Task: estimate the HSE06 result for vanadium on the Hf site in monoclinic hafnium oxide (charge -2, spin 3/2, about C1 symmetry, nucleus: O with 2 Hf at 1.96 to 2.06 Å and 1 V at 2.04 Å, 2.04 Å from the atom with the most spin).
Answer: isotropic ¹⁷O hyperfine coupling a 3.18 MHz, axial ¹⁷O hyperfine coupling b (A∥ = a + 2b) -0.65 MHz, quadrupole coupling eQVzz/h of ¹⁷O 0.38 MHz, field-gradient asymmetry η 0.84, net spin on the atom (in its Voronoi cell) 0.040 electrons and net s spin on the atom (in its PAW sphere) -0.001 electrons